Simulation summary

## MgCoGa₂ in P2₁/c, (010) face, slab thickness = 7.1 Å
LDA results
remark: doubtful: it includes the strain energy of another functional's geometry
surface energy: 1.7 J/m²

## TaPd5Al in P4/mmm
MS-B86bl results
density of states within about 0.4 eV of the Fermi level: 0.440 states/eV per atom

## Ca3Pd8Au in R3m, Zn substituting for Au, 1 in 4
PBEsol results
substitution energy: -0.1 eV

## BaBi4O6Cl2 in I4/mmm, neutral O vacancy (next to 2 Bi), 26-atom cell, from the pure elements
rVV10 results
defect formation energy: 2.2 eV

## BaMg₁₁Zn in P-1, neutral Zn on the Mg site (next to 8 Mg and 2 Zn), vs. pure elements, 26 atoms/cell
vdW-DF-cx results
remark: doubtful: it includes the strain energy of another functional's geometry
defect formation energy: 0.0 eV

## CaPtO₃ in P6₃22
r2SCAN results
remark: doubtful
mean electron mass: 1.80 electron masses

## BaAu₃Si in I4mm, neutral missing Au atom (9-fold site), vs. pure elements, 25 atoms/cell
SevenNet-0 (machine-learned potential) results
defect formation energy: 0.4 eV

## Mn₅Ge, (100)-oriented slab, approximately 7 Å thick, with Cu on the outermost Mn sites
HSE06 results
remark: doubtful
work function: 4.5 eV